DFT results

HSE06 ΔSCF on r²SCAN+rVV10 geometries predicts that an F atom (bonded to Si of the surface; accepting an H bond from N) of reacted NF3 (split into F2HN (with H from the slab, with no bond to the surface) and F (on Si)) on Si(110) surface with each outermost Si atom capped by one H atom (surface concentration Γ = 0.80 nm⁻²) (remark: other products may be lower) has a F 1s core-level binding energy (CLBE, from the surface's pre-adsorption vacuum level, aligned to one measured peak) of 690.35 eV.
HSE06 gives Ga on In's site next to Zn on In's site in bixbyite In2O3 [Ia-3] (charge 0, spin 1/2, on the In site with 6 O at a mean 2.18 Å and the In site with 6 O at a mean 2.19 Å, about C1 symmetry, nucleus: In with 6 O at 2.13 to 2.21 Å, 2.21 Å from the atom with the most spin) (remark: a lower, rearranged state exists; the isotropic part lacks core polarization) a ¹¹⁵In isotropic hyperfine constant of -104 MHz and an anisotropic ¹¹⁵In hyperfine interaction constant b (A∥ = a + 2b) of -2.89 MHz.
HSE06 predicts that 2% biaxially tensile-strained free-standing ML 2H-WSe2 containing one Ti_W defect (remark: not checked against measurements) has a defect formation energy in the neutral charge state, with chemical potentials set by hcp Ti and bcc W of -0.92 eV.
LAK on r²SCAN geometries predicts that Sn-substituted InSb (F-43m, 3.12% Sn occupancy on the Sb site, 4.5×10²⁰ cm⁻³) (non-SOC calculation, ordered array of charge-neutral dopants, undoped r2SCAN+rVV10 cell parameters) (remark: the same calculation in HSE06 missed its lab check) has a calculated change in Eg with doping (host-like valence edge to host-like conduction edge) of -0.033 eV.
r2SCAN predicts that a self-supporting film (orientation (111), thickness 0.71 nm) of cubic elemental silver [Fm-3m] (3 atomic layers thick, top surface covered by an ordered fluorine overlayer at 6.9 atoms nm⁻², T = 300 K, current ∥ [10-1]) (remark: not checked against measurements) has a ballistic conductance divided by width (Gb/W) of 5.38 G₀/nm, a ballistic electrical conductance divided by cross-section area of 0.586 ×10¹⁵ S/m², a ballistic conductance per unit area relative to bulk of 0.646, a bulk-normalized conductivity (CRTA, same τ as bulk) of 0.490 and a fraction of the adsorbate-free film's ballistic conductance along the same lattice direction of 0.612.
r2SCAN predicts that Ca on Al's site in ScAl [Pm-3m] (remark: not checked against measurements) has a dissolution energy of Ca with elemental bulk Ca and Al as reference states of 2.19 eV.
HSE06 gives the chlorine-gallium pair (ClO–GaZr) in baddeleyite (zirconium oxide) (most favourable atomic arrangement for each defect charge) (remark: not checked against measurements) a minimum principal component of the elastic dipole tensor for q = 0 (positive = expansive) of -2.0 eV, a second-largest principal component of the elastic dipole tensor for charge state 0 (positive if the defect expands the lattice) of 10.6 eV and a P1 in the 0 charge state (elastic dipole principal values ordered P1 ≥ P2 ≥ P3, positive for dilatation of the crystal) of 16.0 eV.
rev-vdW-DF2 predicts that an ordered monolayer of the carboxylic acid C13H10O2 (R-COOH → RCOO* + ½ H2, R = biphenyl-4-yl) on adsorbate-free Co(0001) surface (coverage 3.81 molecules nm⁻², 2 per surface cell) (remark: this kind of calculation missed its lab check; such tilts were far too large) has a mean chain tilt from the substrate normal of 26.5 deg.
HSE06 predicts that the yttrium-vacancy pair (YAl–VO) in sapphire (aluminium oxide) (N↑ − N↓ equivalent to 0 μB at q = +2 and 1 μB at q = +1, higher-lying local minimum at q = +2) (remark: such energies were too low in their lab check) has a classical (Franck-Condon) emission energy for radiative electron capture at charge +2 of 3.44 eV, a vertical optical ionization energy, electron to the conduction band, initial charge state +1 of 6.20 eV, a vertical transition energy for radiative hole capture, initial charge state +1 of 1.91 eV and a vertical photoionisation energy for hole release from charge state +2 of 4.67 eV.
PBEsol gives grain boundary diffusion of P along the Σ5 (310)[001] symmetric tilt grain boundary in fcc Rh (remark: the same calculation in r2SCAN missed its lab check) a Q ∥ [001] (incl. any defect formation) of 1.53 eV, a Q ∥ [1-30] (incl. any defect formation) of 1.82 eV, an activation energy in the easiest direction minus the bulk value of -0.98 eV and a lowest grain-boundary diffusion activation energy relative to bulk, including the segregation energy of -2.74 eV.
rev-vdW-DF2 predicts that SiCl2 adsorbed on Si-terminated HfSi(210) (axes b < c < a) has a zero-point energy change on adsorption (ΔZPE) of 0.02 eV, a total net Bader charge summed over the adsorbate atoms of -0.73 e, a work function change upon adsorption at one adsorbate per 1.07 nm² of 0.14 eV and a maximum harmonic vibrational wavenumber of the adsorbate of 367 cm⁻¹.
r²SCAN-D4/SMD//B3LYP-D4 predicts that the aqueous cleavage of the Si-O bond of Si(CH=CH2)(CH3)2-OSiH3 (a cluster model of a silylated oxide or low-k film) by HF2⁻ (3 additional explicit water molecules, 1 M etchant, associative mechanism) (remark: this method missed its lab check) has an activation free energy at 25 °C (largest rise from the reactants or any earlier minimum) of 74.4 kJ/mol and a log10 of the Eyring rate constant per bond (s⁻¹) at 25 °C and 1 M etchant of -0.2.